First-principles data

Crystal, Symmetry, Case, Theory, Calculated band gap [eV]
Sc2NiAl4Ge2, I4/mmm, "(001) surface, 9.3 Å film", PBEsol+DMFT, 0.00